Simulation summary

Task: estimate the rev-vdW-DF2 on r2SCAN+rVV10 geometries result for the reaction Si-O + HCl → Si-Cl + H-O of one molecule with one Si-O bond in amorphous SiO2 of ordinary density, built by bond switching (at one 1.62 Å bond picked for a low transition state, with the attacked Si bonded to 4 O, and the leaving O to 2 Si at an angle of 122° to the bond) (remark: barely checked against measurements; the glass is a bond-switching model; probably about 0.2 eV too low, to judge by coupled cluster on molecules; the attacked bond doesn't fully break).
Answer: relative TS energy ΔETS (w.r.t. the gas-phase reactant and guest-free glass) 0.54 eV and barrier to reaction from the molecule's energetically most favourable state beside the bond 0.53 eV

Q: What does PBE0-D3(BJ) on r2SCAN+rVV10 geometries give for the reaction Hf-N + H2 → Hf-H + H-N of one molecule with one Hf-N bond in a-Hf2Si2O5N2 (one reaction site chosen for its low-lying saddle point, scissile bond 2.05 Å, target Hf with a first shell of 4 O and 1 N, leaving N with 1 Si and 2 Hf at 99° and 122° to the scissile bond) (remark: barely checked against measurements; a learned potential made the glass; probably about 0.2 eV too low, to judge by coupled cluster on molecules; the search is unsure in glasses with a metal; the attacked bond doesn't fully break)?
A: The relative TS energy ΔETS (w.r.t. the gas-phase reactant and guest-free glass) is 0.59 eV and the barrier to reaction from the molecule's energetically most favourable state beside the bond is 0.23 eV.

Task: estimate the RPBE//r2SCAN+rVV10 result for the reaction (O)2Ti(NMe2)2* + H2O → (O)2Ti(NMe2)(OH)* + HNMe2 (co-reactant's ligand exchange; following O-H* + Ti(NMe2)4 → O-Ti(NMe2)3* + HNMe2 and then O-H* + O-Ti(NMe2)3* → (O)2Ti(NMe2)2* + HNMe2; the grafted Ti is bonded to two O of the surface) on hydroxylated anatase TiO2(001), with 4.7 terminal OH per nm² (1.28 nm² cell) (remark: r2SCAN+rVV10 missed its lab check on barriers; the starting fragment isn't quite the equation's).
Answer: relative energy of the transition state (zero = separated reactants) 0.55 eV, reverse reaction barrier relative to the adsorbed product state 1.20 eV and overall kinetic barrier for reaction and desorption (largest cumulative climb between any state and a later one) 0.84 eV

Task: estimate the r2SCAN on r2SCAN+rVV10 geometries result for the reaction Si-O + CH3OH → Si-OCH3 + H-O of one molecule with one Si-O bond in organosilicate glass (SiCOH) with one methyl group to three Si (modelled as Si30C10O55H30) (mean over 3 typical bonds) (remark: barely checked against measurements; the glass is a bond-switching model; probably about 0.2 eV too low, to judge by coupled cluster on molecules).
Answer: relative TS energy ΔETS (w.r.t. the gas-phase reactant and guest-free glass) 1.78 eV and barrier to reaction from the molecule's energetically most favourable state beside the bond 1.77 eV

Q: What does rev-vdW-DF2 on r2SCAN+rVV10 geometries give for the reaction Y-O + NH3 → Y-NH2 + H-O of one molecule with one Y-O bond in a-Y2O3 (one reaction site selected for a low transition state, bond length 2.12 Å, 5 O on the attacked Y, 4 Y on the leaving O, angles to that bond at O of 96°, 98° and 160°) (remark: barely checked against measurements; a learned potential made the glass; other bonds change too; probably about 0.2 eV too low, to judge by coupled cluster on molecules; the search is unsure in glasses with a metal; the attacked bond doesn't fully break)?
A: The relative TS energy ΔETS (w.r.t. the gas-phase reactant and guest-free glass) is -0.03 eV.

Task: estimate the PBE0-D3(BJ) on r2SCAN+rVV10 geometries result for the reaction In-O + NH3 → In-NH2 + H-O of one molecule with one In-O bond in a-In2O3 (lowest value found among bonds of this type) (remark: barely checked against measurements; a learned potential made the glass; probably about 0.2 eV too low, to judge by coupled cluster on molecules; the search is unsure in glasses with a metal).
Answer: relative TS energy ΔETS (w.r.t. the gas-phase reactant and guest-free glass) 0.47 eV

Task: estimate the r2SCAN+rVV10 result for the reaction Se-Se + CH3OH → Se-OCH3 + H-Se of one molecule with one Se-Se bond in a-GeSe2 (at one 2.38 Å bond picked for a low transition state, with the attacked Se bonded to 1 Ge and 1 Se, and the leaving Se to 1 Ge and 1 Se at an angle of 96° to the bond) (remark: barely checked against measurements; a learned potential made the glass; probably about 0.2 eV too low, to judge by coupled cluster on molecules; a higher saddle may lie on the way; counted from a lower form of the glass).
Answer: relative TS energy ΔETS (w.r.t. the gas-phase reactant and guest-free glass) 1.36 eV

Q: What does PBE0-D3(BJ) on r2SCAN+rVV10 geometries give for the reaction Si-O + HF → Si-F + H-O of one molecule with one Si-O bond in a-CaMgSi2O6 (at one 1.62 Å bond between the attacked Si (bonded to 4 O) and the leaving O (bonded to 1 Si and 2 Mg, at 110° and 120° to the bond), selected for its low transition state) (remark: barely checked against measurements; a learned potential made the glass; other bonds change too; probably about 0.2 eV too low, to judge by coupled cluster on molecules; the search is unsure in glasses with a metal; the highest of 2 saddles; the attacked bond doesn't fully break)?
A: The relative TS energy ΔETS (w.r.t. the gas-phase reactant and guest-free glass) is -0.33 eV.

Q: What does r2SCAN on r2SCAN+rVV10 geometries give for the reaction Ta-O + HCl → Ta-Cl + H-O of one molecule with one Ta-O bond in a-Ta2O5 (lowest value found among bonds of this type) (remark: barely checked against measurements; a learned potential made the glass; probably about 0.2 eV too low, to judge by coupled cluster on molecules; the search is unsure in glasses with a metal; the molecule may have easier ways to react; the attacked bond doesn't fully break; a higher saddle may lie on the way)?
A: The relative TS energy ΔETS (w.r.t. the gas-phase reactant and guest-free glass) is 0.66 eV.

Q: What does rev-vdW-DF2 on r2SCAN+rVV10 geometries give for the reaction Si-H + H2S → Si-SH + H2 of one molecule with one Si-H bond in amorphous hydrogenated silicon carbide (a-SiC:H) containing 42 at.% hydrogen (Si40C44H60 model) (1.48 Å bond taken as typical, attacked Si (1 H, 1 C, 2 Si), leaving H (1 Si)) (remark: barely checked against measurements; the glass is a bond-switching model; probably about 0.2 eV too low, to judge by coupled cluster on molecules)?
A: The relative TS energy ΔETS (w.r.t. the gas-phase reactant and guest-free glass) is 2.30 eV and the barrier to reaction from the molecule's energetically most favourable state beside the bond is 2.19 eV.

Q: What does PBE0-D3(BJ) on r2SCAN+rVV10 geometries give for the reaction As-Se + HF → As-F + H-Se of one molecule with one As-Se bond in a-As2Se3 (a single 2.43 Å bond, picked for its low product energy, between the attacked As (bound to 3 Se) and the leaving Se (bound to 2 As, bond angle 88°)) (remark: barely checked against measurements; a learned potential made the glass; other bonds change too; probably about 0.2 eV too low, to judge by coupled cluster on molecules; the highest of 3 saddles)?
A: The relative TS energy ΔETS (w.r.t. the gas-phase reactant and guest-free glass) is 1.25 eV and the barrier to reaction from the molecule's energetically most favourable state beside the bond is 1.61 eV.

Task: estimate the rev-vdW-DF2 on r2SCAN+rVV10 geometries result for the reaction Al-N + H2 → Al-H + H-N of one molecule with one Al-N bond in a-Al3O3N (for cleavage of one typical Al–N bond of length 1.85 Å, Al center bound to 2 O and 2 N, departing N bound to 4 Al, angles at N of 85°, 107° and 125° to the bond) (remark: barely checked against measurements; a learned potential made the glass; other bonds change too; probably about 0.2 eV too low, to judge by coupled cluster on molecules; the search is unsure in glasses with a metal; the attacked bond doesn't fully break).
Answer: relative TS energy ΔETS (w.r.t. the gas-phase reactant and guest-free glass) 2.62 eV

Q: What does r2SCAN+rVV10 give for the reaction Zr-O + H2S → Zr-SH + H-O of one molecule with one Zr-O bond in a-ZrO2 (mean value for 2 representative bonds) (remark: barely checked against measurements; a learned potential made the glass; probably about 0.2 eV too low, to judge by coupled cluster on molecules; the search is unsure in glasses with a metal; many such bonds gave no path; the molecule may have easier ways to react; at some sites the attacked bond doesn't fully break; at some sites a higher saddle may lie on the way)?
A: The relative TS energy ΔETS (w.r.t. the gas-phase reactant and guest-free glass) is 3.43 eV.

Q: What does r2SCAN+rVV10 give for the reaction Si-C + H2 → Si-H + H-C of one molecule with one Si-C bond in hydrogenated amorphous silicon carbonitride (a-SiCN:H, 21 at.% H, Si46N32C26H28 cell) (one typical bond, r = 1.9 Å, θ(Si–C–X) = 87°/123°/136°, nearest neighbors of attacked Si: 3 N and 1 C, of leaving C: 1 H and 3 Si) (remark: barely checked against measurements; the glass is a bond-switching model; other bonds change too; this glass's gap and easiest reactions may be those of defects; probably about 0.2 eV too low, to judge by coupled cluster on molecules)?
A: The relative TS energy ΔETS (w.r.t. the gas-phase reactant and guest-free glass) is 2.95 eV and the barrier to reaction from the molecule's energetically most favourable state beside the bond is 2.81 eV.

Q: What does r2SCAN+rVV10 give for the reaction P=O + H2 → P(H)-OH of one molecule with one P=O bond in PSG with a 1:8 P:Si atomic ratio (modeled as Si32P4O74) (one reaction site chosen for a low transition state: 1.45 Å double bond, attacked P 4-fold coordinated by O, doubly bonded O coordinated to 1 P) (remark: barely checked against measurements; the glass is a bond-switching model; other bonds change too; probably about 0.2 eV too low, to judge by coupled cluster on molecules; the highest of 2 saddles; a higher saddle may lie on the way)?
A: The relative TS energy ΔETS (w.r.t. the gas-phase reactant and guest-free glass) is 1.67 eV and the barrier to reaction from the molecule's energetically most favourable state beside the bond is 1.51 eV.

Task: estimate the rev-vdW-DF2//r2SCAN+rVV10 result for the reaction CoCp(CO)2 → Co(C5H5)(CO)* + CO* (dissociative adsorption) on adsorbate-free Ti(0001) (1.19 nm² simulation cell) (remark: r2SCAN+rVV10 missed its lab check on barriers; its electronic state is in doubt; r2SCAN+rVV10's magnetism here may be an artefact).
Answer: relative energy of the transition state (zero = separated reactants) -6.83 eV and Ea,rev 0.08 eV

Task: estimate the RPBE//r2SCAN+rVV10 result for the reaction ZrCp(NMe2)3 → Zr(C5H5)(NMe2)2* + NMe2* (dissociative adsorption) on bare monoclinic HfO2(-111) (1.31 nm² cell) (remark: r2SCAN+rVV10 missed its lab check on barriers).
Answer: relative energy of the transition state (zero = separated reactants) 1.22 eV and Ea,rev 0.71 eV

Task: estimate the r2SCAN on r2SCAN+rVV10 geometries result for the reaction Si-O + H2 → Si-H + H-O of one molecule with one Si-O bond in a-ZrSiO4 (at one 1.61 Å bond between the attacked Si (bonded to 4 O) and the leaving O (bonded to 1 Si and 1 Zr, bond angle 126°), selected for its low transition state) (remark: barely checked against measurements; a learned potential made the glass; other bonds change too; probably about 0.2 eV too low, to judge by coupled cluster on molecules; the search is unsure in glasses with a metal; the attacked bond doesn't fully break).
Answer: relative TS energy ΔETS (w.r.t. the gas-phase reactant and guest-free glass) 1.46 eV and barrier to reaction from the molecule's energetically most favourable state beside the bond 1.37 eV

Q: What does r2SCAN+rVV10 give for the reaction Si-O + CH3OH → Si-OCH3 + H-O of one molecule with one Si-O bond in amorphous SiO2 with one OH group per six Si atoms (Si36O75H6 model) (a single 1.61 Å bond, picked for its low product energy, between the attacked Si (bound to 4 O) and the leaving O (bound to 2 Si, bond angle 141°)) (remark: barely checked against measurements; the glass is a bond-switching model; probably about 0.2 eV too low, to judge by coupled cluster on molecules)?
A: The relative TS energy ΔETS (w.r.t. the gas-phase reactant and guest-free glass) is 0.51 eV and the barrier to reaction from the molecule's energetically most favourable state beside the bond is 0.85 eV.

Q: What does PBE0-D3(BJ) on r2SCAN+rVV10 geometries give for the reaction La-O + H2 → La-H + H-O of one molecule with one La-O bond in amorphous LaAlO3 (at one 2.68 Å bond picked as typical, with the attacked La bonded to 6 O, and the leaving O to 1 Al and 3 La at angles of 92°, 100° and 141° to the bond) (remark: barely checked against measurements; a learned potential made the glass; other bonds change too; probably about 0.2 eV too low, to judge by coupled cluster on molecules; the search is unsure in glasses with a metal; the attacked bond doesn't fully break)?
A: The relative TS energy ΔETS (w.r.t. the gas-phase reactant and guest-free glass) is 1.80 eV and the barrier to reaction from the molecule's energetically most favourable state beside the bond is 0.95 eV.

Task: estimate the rev-vdW-DF2 on r2SCAN+rVV10 geometries result for the reaction Si-N + HCl → Si-Cl + H-N of one molecule with one Si-N bond in a-Si2N2O (N bound to 3 Si is displaced from Si with 1 O and 3 N ligands, at a single representative 1.76 Å bond forming Si–N–Si angles of 134° and 139°) (remark: barely checked against measurements; a learned potential made the glass; probably about 0.2 eV too low, to judge by coupled cluster on molecules).
Answer: relative TS energy ΔETS (w.r.t. the gas-phase reactant and guest-free glass) 2.89 eV and barrier to reaction from the molecule's energetically most favourable state beside the bond 0.60 eV

Task: estimate the r2SCAN+rVV10 result for the reaction Zn-O + H2O → Zn-OH + H-O of one molecule with one Zn-O bond in a-ZnSnO3 (mean value for 3 representative bonds) (remark: barely checked against measurements; a learned potential made the glass; probably about 0.2 eV too low, to judge by coupled cluster on molecules; the search is unsure in glasses with a metal; a higher saddle may lie on the way; at some sites the energy may include a settling of the glass; at some sites the H passes by way of another atom).
Answer: relative TS energy ΔETS (w.r.t. the gas-phase reactant and guest-free glass) 1.26 eV

Task: estimate the r2SCAN+rVV10 result for the ligand transfer F* + AlCl(CH3)2 → CH3* + AlFCl(CH3), which hands CH3 to a top Ga atom (originally bonded to 3 N and 3 F) on GaN (0001) slab carrying 0.75 F per top Ga (in-plane supercell area: 1.40 nm2) (remark: this method missed its lab check on barriers; a barrierless path may exist; a bond has opened before the start, over an unknown barrier; the polar slab has an unscreened field).
Answer: apparent activation barrier relative to the separated reactants -2.95 eV and activation energy of the reverse reaction, measured from the adsorbed products 1.52 eV

Task: estimate the PBE0-D3(BJ) on r2SCAN+rVV10 geometries result for the reaction Ge-Ge + CH3OH → Ge-OCH3 + H-Ge of one molecule with one Ge-Ge bond in a-GeSe (mean value for 3 representative bonds) (remark: barely checked against measurements; a learned potential made the glass; probably about 0.2 eV too low, to judge by coupled cluster on molecules; many such bonds gave no path; at some sites the attacked bond doesn't fully break; at some sites it includes a lasting rearrangement of the glass).
Answer: relative TS energy ΔETS (w.r.t. the gas-phase reactant and guest-free glass) 2.18 eV

Q: What does r2SCAN+rVV10 give for the reaction B-O + HCl → B-Cl + H-O of one molecule with one B-O bond in BSG (Si30B8O72, B:Si = 4:15) (mean value for 3 representative bonds) (remark: barely checked against measurements; the glass is a bond-switching model; probably about 0.2 eV too low, to judge by coupled cluster on molecules; at some sites the attacked bond doesn't fully break)?
A: The relative TS energy ΔETS (w.r.t. the gas-phase reactant and guest-free glass) is 0.86 eV and the barrier to reaction from the molecule's energetically most favourable state beside the bond is 1.06 eV.

Task: estimate the rev-vdW-DF2 on r2SCAN+rVV10 geometries result for the reaction B-N + CH3OH → B-OCH3 + H-N of one molecule with one B-N bond in Si28B24N54C8H10 model of amorphous SiBCN with 8 at.% hydrogen (attack on B bonded to 2 N and 1 C at one representative 1.43 Å bond, displacing N bonded to 2 B and 1 Si at 107° and 120° to the breaking bond) (remark: barely checked against measurements; the glass is a bond-switching model; other bonds change too; this glass's gap and easiest reactions may be those of defects; probably about 0.2 eV too low, to judge by coupled cluster on molecules; the highest of 2 saddles; the H passes by way of another atom; the attacked bond doesn't fully break).
Answer: relative TS energy ΔETS (w.r.t. the gas-phase reactant and guest-free glass) 0.74 eV and barrier to reaction from the molecule's energetically most favourable state beside the bond 1.68 eV

Task: estimate the RPBE//r2SCAN+rVV10 result for the ligand transfer F* + In(CH3)3 → CH3* + InF(CH3)2, which hands CH3 to a top Zr atom (originally bonded to 6 F) on β-phase ZrF4(-111) (in-plane supercell area: 1.80 nm2) (remark: r2SCAN+rVV10 missed its lab check on barriers; a higher saddle may lie on the way; a lower path may exist; the barrier may be largely the molecule's release from another site; the saddle may be that of another motion).
Answer: apparent activation barrier relative to the separated reactants 0.71 eV, activation energy of the reverse reaction, measured from the adsorbed products 0.31 eV and overall barrier height with desorption, max(Ej − Ei) for state j after state i 1.19 eV

Q: What does rev-vdW-DF2 on r2SCAN+rVV10 geometries give for the reaction Si-O + HCl → Si-Cl + H-O of one molecule with one Si-O bond in B/P co-doped amorphous silica (3 B and 2 P per 14 Si, Si28B6P4O75 supercell) (one representative site, d(Si–O) = 1.6 Å, ∠Si–O–Si = 138°, attacked Si bound to 4 O, leaving O to 2 Si) (remark: barely checked against measurements; the glass is a bond-switching model; probably about 0.2 eV too low, to judge by coupled cluster on molecules; the attacked bond doesn't fully break)?
A: The relative TS energy ΔETS (w.r.t. the gas-phase reactant and guest-free glass) is 1.61 eV and the barrier to reaction from the molecule's energetically most favourable state beside the bond is 1.97 eV.

Q: What does PBE0-D3(BJ) on r2SCAN+rVV10 geometries give for the reaction La-O + H2 → La-H + H-O of one molecule with one La-O bond in amorphous La2O3 (at one 2.44 Å bond picked for a low transition state, with the attacked La bonded to 6 O, and the leaving O to 4 La at angles of 90°, 119° and 137° to the bond) (remark: barely checked against measurements; a learned potential made the glass; probably about 0.2 eV too low, to judge by coupled cluster on molecules; the search is unsure in glasses with a metal; the attacked bond doesn't fully break)?
A: The relative TS energy ΔETS (w.r.t. the gas-phase reactant and guest-free glass) is 0.05 eV and the barrier to reaction from the molecule's energetically most favourable state beside the bond is 0.11 eV.

Q: What does rev-vdW-DF2 on r2SCAN+rVV10 geometries give for the reaction Si-O + HF → Si-F + H-O of one molecule with one Si-O bond in a-Na2Si2O5 (one representative site, d(Si–O) = 1.67 Å, ∠Si–O–Si = 128°, attacked Si bound to 4 O, leaving O to 2 Si) (remark: barely checked against measurements; a learned potential made the glass; other bonds change too; probably about 0.2 eV too low, to judge by coupled cluster on molecules; the search is unsure in glasses with a metal; the highest of 2 saddles)?
A: The relative TS energy ΔETS (w.r.t. the gas-phase reactant and guest-free glass) is 0.71 eV.

Q: What does HSE06-D3(BJ)//r2SCAN+rVV10 with a ωB97M-V cluster correction give for the etch step (*N)2(*NH)SiCl + HCl(g) → (*N)(*NH)SiCl2 + *NH (HCl breaking the Si-N back bond (to *N)) on β-Si3N4(0001) with surface group densities of 6.0 nm⁻² for NH2 and 6.0 nm⁻² for NH (lateral cell size: 1.50 nm²) (remark: r2SCAN+rVV10 missed its lab check on barriers; a higher saddle may lie on the way; the saddle covers only part of the step)?
A: The transition state energy ETS referenced to the free reactants is 2.11 eV and the energy barrier for the reverse reaction, starting from an intermediate is 0.23 eV.

Q: What does PBE0-D3(BJ) on r2SCAN+rVV10 geometries give for the reaction In-O + H2 → In-H + H-O of one molecule with one In-O bond in a-InGaZnO4 (at one 2.09 Å bond chosen for a low-lying TS, where the attacked In has 5 O neighbors and the leaving O has 1 Zn and 2 In, at 93° and 132° to the bond) (remark: barely checked against measurements; a learned potential made the glass; other bonds change too; probably about 0.2 eV too low, to judge by coupled cluster on molecules; the search is unsure in glasses with a metal; reducing the cations instead may be far more favourable; includes a lasting rearrangement of the glass)?
A: The relative TS energy ΔETS (w.r.t. the gas-phase reactant and guest-free glass) is 0.56 eV.